compound & case & theory & remark & theoretical mean energy of the second-lowest Ce f level in the gap (above the valence band edge) [eV] & theoretical bottom of the second-lowest Ce f level in the gap (above the valence band edge) [eV] & theoretical top of the second-lowest Ce f level in the gap (above the valence band edge) [eV] & filling of the second-lowest Ce f level in the gap [%] & share on Ce of the second-lowest Ce f level in the gap [%] \\
\hline
Zn2SnO4 (P4122) with Ce on 12.5% of the Sn sites (1.5×10²¹ cm⁻³) & periodic array of neutral dopants, at the undoped r2SCAN lattice, no spin-orbit coupling & TASK on r²SCAN geometries & not checked against measurements & 2.72 & 2.70 & 2.74 & 0.0 & 97 \\